Calculated properties

Task: estimate the vdW-DF-C09 result for orthorhombic Pb3SO6 (Cmcm, #63).
Answer: computed min. direct gap 2.770 eV

Task: estimate the AM05 result for hexagonal Ag2AuNbO4 (P-6m2, #187) (remark: doubtful: the k-mesh, or the interpolation on it, may be too coarse).
Answer: near-Fermi-level density of states (DOS, window half-width ≈ 0.2 eV) 0.163 states/eV per atom